First-principles data

1. Ti3AlC2 (P63/mmc): r²SCAN reflectance (450 nm) 49 %, reflectance (550 nm) 45 %, reflectance (633 nm) 47 %, reflectance (650 nm) 47 %
2. NiRuAl2 (No. 123): r²SCAN reflectance (450 nm) 45 %, reflectance (550 nm) 53 %, reflectance (633 nm) 56 %, reflectance (650 nm) 55 %
3. Ag2GaGeSe4 (No. 82): r2SCAN+rVV10 reflectance (450 nm) 32 %, reflectance (550 nm) 30 %, reflectance (633 nm) 25 %, reflectance (650 nm) 24 %
4. NbNi2TeSe (No. 62): r2SCAN+rVV10 reflectance (450 nm) 47 %, reflectance (550 nm) 45 %, reflectance (633 nm) 48 %, reflectance (650 nm) 49 %
5. Mg2Pt4CuSi3 (No. 115): r²SCAN reflectance (450 nm) 51 %, reflectance (550 nm) 62 %, reflectance (633 nm) 65 %, reflectance (650 nm) 66 %
6. K6InO4 (No. 186): r²SCAN reflectance (450 nm) 4 %, reflectance (550 nm) 4 %, reflectance (633 nm) 1 %, reflectance (650 nm) 1 %
7. ordered Hf2Sn0.5Si0.5 (No. 124): r²SCAN reflectance (450 nm) 45 %, reflectance (550 nm) 46 %, reflectance (633 nm) 50 %, reflectance (650 nm) 50 %
8. ZrTiRu (No. 63): r²SCAN reflectance (450 nm) 55 %, reflectance (550 nm) 55 %, reflectance (633 nm) 58 %, reflectance (650 nm) 59 %